| compound | space group | case | functional | remark | VBM depth below vacuum [eV] |
|---|---|---|---|---|---|
| hexagonal calcium gold antimonide (CaAuSb) | P6₃mc, #186 | (101̄0) surface plane, 8.1 Å thick | SG4 | - | 4.08 |
| cesium tin sulfide (CsSnS₃) | - | (110)-cut slab, thickness ≈ 7 Å | r2SCAN meta-GGA | - | 5.26 |
| Ba3Zn2P4 | C2/m | (010) surface, 6.5 Å film | DFT (PBEsol) | doubtful: the cells may differ in a second way, such as a distortion that only some of them made, so their differences needn't come from the stated change | 2.92 |
| trigonal mercury tin sulfide (HgSnS) | P3m1, #156 | (112̄0) surface plane, 9.9 Å thick | r2SCAN meta-GGA | - | 4.91 |